DFT results

K3TlTiO2F4 [I4mm, No. 107] / r2SCAN+rVV10 / calculated density 4.37 g/cc / energy of cohesion 4.61 eV atom⁻¹
(012) Nd3CuO6 surface [P2/m, No. 10] / r2SCAN meta-GGA / surface energy σ 1.16 J/m2
Li3Sb(OH)6Cl2 [R-3m, No. 166] / r2SCAN+rVV10 / formation energy -1.52 eV atom⁻¹
W3Te2Se4 [Cm] / r2SCAN+rVV10 / modulus of elasticity in shear 31 GPa / elastic modulus (E) 75 GPa
RbGaO2 [Pbca, No. 61] / r2SCAN meta-GGA / net magnetic moment μ 0.00 μB/atom
YPdTe2 [P-3m1] / r2SCAN+rVV10 / mean atomic volume 28.5 Å³/atom
austenite (elemental iron), (311)-oriented surface / r2SCAN meta-GGA / work function φ 4.25 eV; vs experimental value: Fe (γ, Fm-3m): work function = 4.68 eV (photoelectric)
W2Mo2C3 [Pmn2_1, No. 31] / r2SCAN meta-GGA / mean atomic volume 11.3 Å³/atom